Simulation summary

O interstitial near the m-HfO$_2$(001)/a-SiO$_2$ interface, 0.3 Å into the monoclinic HfO2 from interface 2, bonded to 2 O at charge +2, bonded to 2 Hf + 1 Si at charge -2 | HSE06 (remark: one site in one model; this method missed its lab check) | Fermi contact coupling of 17O at the atom carrying the most spin, charge state -1 -46.0 MHz